First-principles data

interfacial N dangling bond backed by two Ga and one Al, with F added, in Si3N4 on the polar faces of Al0.25Ga0.75N, interface 2 (Si3N4 on N-polar Al0.25Ga0.75N(000-1)), 1.1 Å into the Al0.25Ga0.75N / r²SCAN (remark: one site in one model; a metastable level in HSE06; a lower structure may be missing; a nearby site is lower; a lower state of another sort isn't counted; involves a charge at which the stack's own anions bond to each other; the carrier is trapped on other atoms nearby; the same calculation in HSE06 missed its lab check) / energy of the +4/+3 transition level relative to the valence-band edge of Al0.25Ga0.75N 1.82 eV
interstitial O near the interface of SiO2 on the polar faces of Al0.25Ga0.75N, 5.1 Å into the Al0.25Ga0.75N from interface 2, the N face, (000-1), of Al0.25Ga0.75N against SiO2, bonded to 2 Al + 2 Ga at charge +2, bonded to 3 Al at charge -2 / HISS (remark: one site in one model; includes a wider rearrangement of the stack; the defect moves or rebonds away from this site; the same calculation in HSE06 missed its lab check) / energy of the +2/+1 transition level relative to the valence-band edge of Al0.25Ga0.75N 1.46 eV / energy of the +1/0 transition level relative to the valence-band edge of Al0.25Ga0.75N 2.03 eV
interstitial O in the near-interface region of the Al2O3/Al0.25Ga0.75N(0001) system, d = 3.8 Å into a-Al2O3 from interface 1 (Al0.25Ga0.75N Ga face (0001) / Al2O3), 2×Al + 1×O in the 0 state, 3×Al in the -2 state / HSE06 (remark: one site in one model; this method missed its lab check) / energy of the 0/-2 transition level relative to the valence-band edge of Al0.25Ga0.75N 1.57 eV / E_CBM(Al0.25Ga0.75N) − ε(0/-2) 2.15 eV / E_t − E_v (0/-2), a-Al2O3 2.10 eV / thermodynamic transition level (0/-2), energy below the conduction band minimum of amorphous Al2O3 3.34 eV